Within optB88-vdW//r²SCAN+rVV10, the reaction Ru(EtCp)2 → Ru(EtCp)* + EtCp* (Ru(EtCp)2 = bis(ethylcyclopentadienyl)ruthenium) on bare amorphous HfO2 (1.19 nm² cell) (remark: r2SCAN+rVV10 missed its lab check on barriers; a lower path may exist; one patch of a glass that a learned potential made) is found to have an E_TS relative to the separated reactants of 0.84 eV.

(cyclopentadienyl)indium adsorbed on a full inhibitor layer of butanethiol (bound by BuSH → C4H9S* + ½ H2; 5.6 per nm²) on bare TiN(100) (1.78 nm² cell) was studied in optB88-vdW//r²SCAN+rVV10 (remark: not checked against measurements; the reference layer relaxed to a lower form), where its energy of molecular adsorption, with negative values meaning bound equals -0.35 eV.

Within r²SCAN+rVV10, H2O adsorbed on a full inhibitor layer of butyl(dimethylamino)dimethylsilane (bound by SiMe2(nBu)(NMe2) → SiC8H20N* + ½ H2; 1.9 per nm²) on Ru(0001) (clean surface) (1.57 nm² cell) (remark: this method missed its lab check on layers' densities and losses) is found to have an energy of molecular adsorption, with negative values meaning bound of -0.43 eV.

The reaction O-H* + Ru(tmm)(CO)3 → O-Ru(CO)3(tmm·H)* (Ru(tmm)(CO)3 = tricarbonyl(trimethylenemethane)ruthenium) at a full inhibitor layer of (dimethylamino)trimethylsilane (bound by SiMe3(NMe2) + H* → SiC3H9* + C2H7N; 2.5 per nm²) on α-cristobalite SiO₂(101) surface with a single-silanol density of 4.9 nm⁻² (1.63 nm² cell, gas at 10 Pa) was studied in transition-state theory on optB88-vdW//r²SCAN+rVV10 (remark: not checked against measurements; from a constrained structure, not a true saddle; with estimated vibrations), where its Arrhenius activation energy for reaction from the adsorbed state (250 °C) equals 2.22 eV, its base-10 logarithm of the unimolecular rate constant from the adsorbed state in s⁻¹ at 250 °C equals -8.9, its log10(k_−1/s⁻¹) for the reverse step at 250 °C equals 5.0 and its log10 of the site-normalised forward rate (s⁻¹) at 250 °C, reverse step neglected equals -17.4.